DFT results

The reaction Ta-N + H2 → Ta-H + H-N of one molecule with one Ta-N bond in amorphous Ta3N5 (at one 2.01 Å bond picked as typical, with the attacked Ta bonded to 6 N, and the leaving N to 4 Ta at angles of 87°, 94° and 152° to the bond) was studied in PBE0-D3(BJ) on r2SCAN+rVV10 geometries (remark: a learned potential made the glass), where its calculated supercell bandgap at the Γ point prior to insertion of the molecule equals 3.08 eV and its calculated HOMO–LUMO gap of the reactant-complex cell at Γ equals 3.07 eV. Within PBE0-D3(BJ) on r2SCAN+rVV10 geometries, the reaction C=C + HBr → C(Br)-CH of one molecule with one C=C bond in a-C:H with 36 at.% H (modeled as C96H54) (at one 1.34 Å bond picked for a low transition state, with the attacked C bonded to 3 C, and the double bond's other C to 1 H and 2 C at angles of 119° and 126° to the bond) (remark: the glass is a bond-switching model) is found to have a calculated supercell bandgap at the Γ point prior to insertion of the molecule of 4.30 eV, a calculated HOMO–LUMO gap of the reactant-complex cell at Γ of 4.32 eV, a calculated supercell bandgap at the Γ point in the transition state of 2.03 eV and a calculated supercell band gap at Γ in the product state of 4.12 eV. Within PBE0-D3(BJ) on r2SCAN+rVV10 geometries, the reaction Hf-N + HCl → Hf-Cl + H-N of one molecule with one Hf-N bond in Hf2Si2O5N2 (amorphous) (at one 2.06 Å bond picked for a low product, with the attacked Hf bonded to 5 O and 1 N, and the leaving N to 1 Si and 2 Hf at angles of 100° and 120° to the bond) (remark: a learned potential made the glass) is found to have a calculated supercell bandgap at the Γ point prior to insertion of the molecule of 5.42 eV. The reaction Si-N + HCl → Si-Cl + H-N of one molecule with one Si-N bond in silicon-rich a-SiN:H ([H] = 13 at.%, cell composition Si52N56H16) (a single typical 1.71 Å bond between the attacked Si (bound to 4 N) and the leaving N (bound to 3 Si, angles to the bond 105° and 117°)) was studied in r2SCAN+rVV10 (remark: the glass is a bond-switching model), where its calculated supercell bandgap at the Γ point prior to insertion of the molecule equals 2.51 eV and its calculated HOMO–LUMO gap of the reactant-complex cell at Γ equals 2.49 eV.